First-principles data

tetragonal cadmium mercury sulfide (Cd$_4$HgS$_5$) [I$\bar{4}$m2] / HSE06 / lattice parameter a 4.168 Å / c-axis lattice parameter 29.45 Å / density 5.261 g cm⁻³ / average nearest-neighbor distance 2.550 Å [observed: Cd4HgS5 (phase not stated): density = 5.492 g/cm³ (orthorhombic, calculated from X-ray cell)]
Rb2SeBr4 [I4/mmm], +2% biaxial strain in the (110) plane / r²SCAN / lattice parameter a 7.710 Å / c-axis lattice parameter 9.287 Å / density 3.428 g cm⁻³ / average nearest-neighbor distance 2.885 Å / min. Se–1NN distance 2.620 Å / first-shell Se bond distance (max.) 2.622 Å
orthorhombic NiSbO$_2$ [C222$_1$], under uniaxial strain of +1% in the [100] direction / r²SCAN / lattice parameter a 5.223 Å / b-axis length 8.553 Å / c-axis lattice parameter 4.896 Å / density 6.451 g cm⁻³ / average nearest-neighbor distance 2.019 Å / min. O–1NN distance 2.018 Å
orthorhombic Pb$_3$SnS$_2$Se$_2$ [Cmmm], under an applied pressure of 2 GPa / r²SCAN / lattice parameter a 8.437 Å / b-axis length 11.96 Å / c-axis lattice parameter 4.219 Å / density 7.511 g cm⁻³ / average nearest-neighbor distance 2.967 Å / min. Pb–1NN distance 2.983 Å
YMoO3 [Pnma] / HSE06 (remark: not the ground state) / lattice parameter a 5.770 Å / b-axis length 7.838 Å / c-axis lattice parameter 5.394 Å / density 6.340 g cm⁻³ / average nearest-neighbor distance 2.128 Å / min. Y–1NN distance 2.226 Å
MgBeGe2P4 [I-4] / GGA-PBEsol / lattice parameter a 5.405 Å / c-axis lattice parameter 10.70 Å / density 3.214 g cm⁻³ / average nearest-neighbor distance 2.267 Å / P–neighbour distance averaged over the 4 closest atoms 2.336 Å
rhombohedral Nb-Mo compound NbMo$_6$ [R$\bar{3}$m] / r²SCAN / lattice parameter a 4.483 Å / c-axis lattice parameter 19.21 Å / density 9.961 g cm⁻³ / average nearest-neighbor distance 2.718 Å
tetragonal calcium cobalt manganese germanide (CaCoMnGe$_2$) [I$\bar{4}$m2], under biaxial strain of +1.5% in the (001) plane / GGA-PBEsol / lattice parameter a 3.985 Å / c-axis lattice parameter 10.35 Å / density 6.045 g cm⁻³ / average nearest-neighbor distance 2.515 Å / min. Co–1NN distance 2.366 Å / first-shell Co bond distance (max.) 2.366 Å
TiMo3S2Se6 [P3m1], -3% biaxial strain in the (0001) plane / r2SCAN+D3(BJ) / lattice parameter a 3.206 Å / c-axis lattice parameter 25.84 Å / density 6.306 g cm⁻³ / average nearest-neighbor distance 2.469 Å / min. Ti–1NN distance 2.493 Å / first-shell Ti bond distance (max.) 2.498 Å
tetragonal MgLa$_2$SiO$_6$ [I4/m], under biaxial strain of +2.4% in the (001) plane / r²SCAN / lattice parameter a 5.504 Å / c-axis lattice parameter 7.531 Å / density 6.205 g cm⁻³ / average nearest-neighbor distance 1.970 Å / min. Si–1NN distance 1.765 Å / first-shell Si bond distance (max.) 1.831 Å
orthorhombic scandium aluminum nitride (Sc$_2$AlN$_3$) [Immm], under an applied pressure of 2.5 GPa / GGA-PBEsol / lattice parameter a 3.050 Å / b-axis length 4.401 Å / c-axis lattice parameter 9.126 Å / density 4.308 g cm⁻³ / average nearest-neighbor distance 2.119 Å / min. N–1NN distance 2.084 Å
monoclinic Ca-Mg-Pd compound Ca$_2$Mg$_3$Pd$_2$ [C2/m], under biaxial strain of -1% in the (001) plane / r²SCAN / lattice parameter a 10.48 Å / b-axis length 4.250 Å / c-axis lattice parameter 7.728 Å / density 3.848 g cm⁻³ / average nearest-neighbor distance 2.817 Å / min. Ca–1NN distance 3.003 Å
CuAlSnSe4 [I-4], +1% biaxial strain in the (001) plane / HSE06 / lattice parameter a 5.717 Å / c-axis lattice parameter 11.00 Å / density 4.850 g cm⁻³ / average nearest-neighbor distance 2.438 Å / min. Al–1NN distance 2.409 Å / first-shell Al bond distance (max.) 2.409 Å
tetragonal lutetium molybdenum oxide (Lu$_2$MoO$_6$) [I$\bar{4}$2m] / HSE06 / lattice parameter a 4.020 Å / c-axis lattice parameter 15.13 Å / density 7.360 g cm⁻³ / average nearest-neighbor distance 1.967 Å
hexagonal Co$_3$N, under uniaxial strain of +1.5% in the [0001] direction / r²SCAN / lattice parameter a 4.510 Å / c-axis lattice parameter 4.340 Å / density 8.289 g cm⁻³ / average nearest-neighbor distance 1.870 Å / min. Co–1NN distance 1.870 Å / first-shell Co bond distance (max.) 1.870 Å [observed: unstrained Co3N (hexagonal close-packed): density = 7.92 g/cm³]
rhombohedral InGa$_5$B$_2$Sb$_8$ [R3m], under uniaxial strain of -3% in the [11$\bar{2}$0] direction / r²SCAN / lattice parameter a 4.221 Å / c-axis lattice parameter 83.88 Å / density 5.733 g cm⁻³ / average nearest-neighbor distance 2.511 Å / min. Ga–1NN distance 2.589 Å / first-shell Ga bond distance (max.) 2.644 Å